We ran SevenNet-0 (machine-learned potential) on AuBaGe₂Li (space group I4̄m2) and found that its ΔEf is -0.57 eV/atom.
When ordered MoPtS₂.₅Te₁.₅ (space group P3m1) is calculated with rVV10, the ΔEf is -0.20 eV/atom.
When HfCrAl6 (space group P4/mmm) is calculated with MACE-MPA-0 (machine-learned potential), the ΔEf is -0.25 eV/atom.
We ran PET-OMAD-S (machine-learned potential) on Y2Ge2Te7 (space group C2/m) and found that its ΔEf is -0.44 eV/atom.
We ran SOGGA on F₆NaPdTl₂ (space group I4/mmm) and found that its ΔEf is -1.73 eV/atom.
When Ge₃Se₅Sn₃Te (space group P4mm) is calculated with r2SCAN, the ΔEf is -0.24 eV/atom.
When CrCu₅ (space group C2/m) is calculated with optB88-vdW, the ΔEf is 0.15 eV/atom.
When MoAl5 (space group P321) is calculated with r²SCAN+rVV10, the ΔEf is -0.26 eV/atom.